Simulation summary

We ran DFT-LDA on CdSnSSe (P-6m2) (external pressure of 4 GPa) and found that its mean density of states in a window of roughly ±0.2 eV centred on EF is 0.345 states/eV per atom.
When Ga3Al2P5 (I-4m2) is calculated with GGA-PBE (remark: without LO-TO splitting), the highest Γ-point phonon frequency is 448 cm⁻¹.